Simulation summary

In4CdP4S in R3m, -1% (0001) biaxial strain by r2SCAN -> directional harmonic mean hole mass ⟨1/mh*⟩⁻¹ 0.216 m_e, strain energy Es 2.326 meV per atom, average in-plane stress (tensile positive) -1.404 GPa